DFT results

MACE-MPA-0 (machine-learned potential) predicts that BaSrCuSi2O7 (space group P21) has a volume of 15.1 Å^3/atom.
vdW-DF-cx predicts that Ga5AlSn (space group P4/mmm) has a DOS within ~0.4 eV of EF of 0.394 states/eV per atom.
optPBE-vdW predicts that Ag2GeP6Si2Sn (space group P1) has a computed energy band gap of 0.00 eV.
PBEsol+SOC gives Li3PrSb2 (space group P-3m1) a DOS within ~0.4 eV of EF of 1.060 states/eV per atom, a maximum local spin moment of 1.952 Bohr magnetons and a maximum absolute site-resolved orbital moment m_orb of 2.160 Bohr magnetons.